Computed values

Crystal & Symmetry & Method & Remark & Enthalpy of mixing ΔH_mix from the Cm end members Mo3S2Se4 and Mo3Te2Se4 [meV per atom] \\
\hline
Mo3TeSSe4 & Cm & optB88-vdW & doubtful: it includes the strain energy of another functional's geometry & -1.190 \\